Calculated properties

HSE run on gallium nitride, P-for-N substitution, charge +1, spin 1/2, about C1 symmetry, nucleus: Ga with 4 N at 1.92 to 1.97 Å, 4.98 Å from the atom with the most spin (remark: the isotropic part lacks core polarization) finished: isotropic ⁶⁹Ga hyperfine coupling a = -26.3 MHz, axial ⁶⁹Ga hyperfine coupling b (A∥ = a + 2b) = 4.52 MHz
PBEsol on HSE06 geometries run on monoclinic gallium oxide, N-for-O substitution, charge 0, spin 1/2, on the O site with 3 Ga at a mean 1.87 Å, about Cs symmetry, nucleus: Ga with 3 O at 1.84 to 1.87 Å and 1 N at 1.88 Å, 1.88 Å from the atom with the most spin, mean of 2 alike (remark: the isotropic part lacks core polarization) finished: isotropic ⁶⁹Ga hyperfine coupling a = -115 MHz, axial ⁶⁹Ga hyperfine coupling b (A∥ = a + 2b) = 2.84 MHz